When Ag₂O₆WZr (R3) is calculated with DFT-r2SCAN, the theoretical band gap Eg is 2.44 eV. We ran MS0 on Ni₂Si₂TiW (P2₁/m) and found that its theoretical band gap Eg is 0.00 eV.